First-principles data

PBEsol predicts that HfCoSi [F-43m] has a bulk modulus of 166 GPa. r2SCAN predicts that NbPb2 [P6222] has a bulk modulus of 94 GPa. PET-MAD-S 1.6 (machine-learned potential) gives BiIn3PAs3 [Amm2] a bulk modulus of 52 GPa. PBEsol gives Ba2TiPbO6 [Fm-3m] a bulk modulus of 147 GPa.